DFT results

| Crystal | Symmetry | Case | Theory | Remark | Result |
|---|---|---|---|---|---|
| calcite-type gallium orthoborate | R-3c | neutral vacancy on the Ga sublattice, 40-atom cell, μi = μi(pure element) | MACE-MPA-0 (machine-learned potential) | - | defect formation energy 9.38 eV |
| monoclinic Ni5Pt3Si8 | Cm | neutral Si on the Ni site (site 2 of 4), 32-atom host supercell | GGA-PBE | - | density of states within about 0.4 eV of the Fermi level 0.305 states/eV per atom |
| tetragonal Na4H3F | P4/mmm | (110)-oriented surface, slab thickness = 4.7 Å | PET-OMat-S (machine-learned potential) | - | surface energy 0.21 J/m² |
| orthorhombic lanthanum orthotantalate | - | (010)-oriented surface, slab thickness = 7.5 Å | GGA-PBE | - | electron affinity 3.02 eV |
| Si4Ge3C | P-42m | neutral Ge vacancy (site 2 of 2), under -3% of biaxial strain in the (001) plane, 32-atom cell, from the pure elements | GGA-PBEsol | doubtful | defect formation energy 0.98 eV |
| trigonal Al5GaN4As2 | P3m1 | neutral vacancy on the As sublattice (site 1 of 2), 36-atom cell, μi = μi(pure element) | GGA-PBE | - | defect formation energy -0.46 eV |
| rhombohedral CdAu | R-3m | (11-20)-oriented surface, slab thickness = 7.5 Å | GGA-PBEsol | - | surface energy 0.91 J/m² |
| monoclinic ordered W0.5Mo0.5 | C2/m | (100)-oriented surface, slab thickness = 8.9 Å | r²SCAN+SOC | doubtful: it includes the strain energy of another functional's geometry | surface energy 3.29 J/m² |
| HfCoNiSi2 | C2/m | - | MACE-MPA-0 (machine-learned potential) | - | energy of formation -0.77 eV per atom |
| rhombohedral Al2GaIn2N5 | R3m | Mg substituting for In (site 2 of 2), 1/6 substitution | GGA-PBE | doubtful: it includes the strain energy of another functional's geometry | substitution energy -0.51 eV |
| trigonal ordered Ga0.5Al0.5N | P3m1 | - | vdW-DF | doubtful: it includes the strain energy of another functional's geometry | energy of formation -1.10 eV per atom |
| orthorhombic GaLaBaO4 | P2_12_12_1 | Cd substituting for Ga, 1/4 substitution | GGA-PBEsol | - | computed widest gap near the Fermi level 3.025 eV; computed gap between filled and empty levels 0.157 eV |